DFT results

| crystal | case | functional | remark | isotropic 177Hf hyperfine splitting constant of the atom bearing the most spin density, in the +2 charge state [MHz] |
|---|---|---|---|---|
| an O vacancy with added H near the interface of orthorhombic Hf0.5Zr0.5O2(100) on amorphous Al2O3 | 0.0 Å into the amorphous Al2O3 from interface 1 | DFT-HSE06 | one site in one model; the passivant doesn't stay bonded at the defect; its depth differs with its charge; this method missed its lab check | 217.2 |